Simulation summary

formula  space group  case  functional  remark  result
Ti3NbRu4  P4/mmm  (110) surface, 6.5 Å film  r2SCAN+rVV10  -  D(E) averaged from about 0.2 eV below to about 0.2 eV above E$_F$ 0.713 states/eV per atom
Y3Zr2N4  P-3m1  neutral Y vacancy (6-fold site), 36-atom cell  r2SCAN  -  D(E) averaged from about 0.4 eV below to about 0.4 eV above E$_F$ 0.442 states/eV per atom
Na$_{12}$P$_4$SbSe$_{15}$  R3m  -  SOGGA11  -  calculated largest eigenvalue gap in the neighborhood of the Fermi level 0.724 eV; calculated E$_{LUMO}$ − E$_{HOMO}$ 0.000 eV
Ru3Al2B2  Cmmm  Ga substituting for Al, 1 in 10  r2SCAN+SOC  -  D(E) averaged from about 0.4 eV below to about 0.4 eV above E$_F$ 0.391 states/eV per atom
In$_5$CoY  P4/mmm  neutral cobalt vacancy, supercell size: 28 atoms, reference: pure elements  PET-OMat-S (machine-learned potential)  -  E$_f$ 0.48 eV
Rb$_5$H$_3$Cl$_2$  C2/m  (010) slab, 4.3 Å slab  PET-OMAD-S+D3(BJ) (machine-learned potential)  doubtful: the cells may differ in a second way, such as a distortion that only some of them made, so their differences needn't come from the stated change  surface energy γ 0.29 J m-2
La3AuAl3  C2/m  neutral La vacancy (next to 5 Al, 4 Au and 2 La), 42-atom cell, from the pure elements  MACE-MPA-0 (machine-learned potential)  -  E$_f$ 2.56 eV
Au$_2$CaBa  P4/mmm  (110) slab, 8.0 Å slab  AM05  -  D(E) averaged from about 0.2 eV below to about 0.2 eV above E$_F$ 0.641 states/eV per atom
ScY$_4$Sb$_5$  -  slab model of the (100) surface, ~14 Å thick ({310} of the parent cubic lattice)  HSE06  -  D(E) averaged from about 0.2 eV below to about 0.2 eV above E$_F$ 0.095 states/eV per atom
LaLuO$_3$ (lanthanum lutetium oxide)  C2/m  -  r2SCAN+D4  -  ΔH$_f$ -3.75 eV per atom
NiCaCN  -  slab model of the (100) surface, roughly 9 angstroms thick, using the ordered phase's crystallographic axes  LDA  -  D(E) averaged from about 0.2 eV below to about 0.2 eV above E$_F$ 0.444 states/eV per atom
GeSi15  R3  Sb substituting for Si (site 5 of 7), 1 in 30  r2SCAN  -  substitutional energy 0.67 eV
BiSb5Se3Te6  P3m1  -  rev-vdW-DF2  -  calculated E$_{LUMO}$ − E$_{HOMO}$ 0.071 eV
CuMg$_5$O$_6$  C2/m  silver substituting for copper, on 1 of 4 sublattice sites  r2SCAN+rVV10  -  substitutional energy 1.89 eV
Cs2NiBr5  I4mm  -  PBEsol  -  ΔH$_f$ -1.22 eV per atom
MgLa2Cu4Si3  C222  Al substituting for Si (5-fold site), 1 in 9  PBEsol  -  D(E) averaged from about 0.4 eV below to about 0.4 eV above E$_F$ 0.484 states/eV per atom
AlTiN  I-4m2  vanadium substituting for titanium, on 1 of 10 sublattice sites  HSE06  doubtful: the cell isn't fully relaxed  substitutional energy 0.33 eV
GaAl$_2$Mn$_6$B$_6$  C2/m  -  PBEsol  -  mean separation ⟨d⟩ between aluminum and its 2 closest neighbors 2.271 Å; mean separation ⟨d⟩ between gallium and its 2 closest neighbors 2.304 Å
Ga$_2$AuLa  R-3m  neutral gallium antisite on the gold site, supercell size: 32 atoms  r2SCAN+SOC  -  D(E) averaged from about 0.4 eV below to about 0.4 eV above E$_F$ 0.419 states/eV per atom
GaPd$_2$Y  Pnma  (100) slab, 7.3 Å slab  r2SCAN+D3(BJ)-ATM  doubtful  D(E) averaged from about 0.2 eV below to about 0.2 eV above E$_F$ 0.598 states/eV per atom
ScAlN2  P-4m2  -  r2SCAN+rVV10  -  mixing enthalpy with respect to F-43m AlN and F-43m ScN 110.6 meV per atom
ZnMg$_2$Cd$_3$Se$_5$Te  Cm  -  AM05  doubtful: it includes the strain energy of another functional's geometry  mixing enthalpy with respect to Cm Cd$_3$Zn$_3$Se$_5$Te and Cm Cd$_3$Mg$_3$Se$_5$Te 8.609 meV per atom
CrZrGe  P31m  neutral zirconium antisite on the chromium site, supercell size: 27 atoms  r2SCAN  -  mean outward displacement of first-shell atoms from the defect site 0.060 Å; largest atomic shift in the host crystal 0.195 Å
Ti$_5$Se$_8$  C2/m  neutral titanium vacancy (site 2 of 3), supercell size: 26 atoms  r2SCAN  -  D(E) averaged from about 0.4 eV below to about 0.4 eV above E$_F$ 0.451 states/eV per atom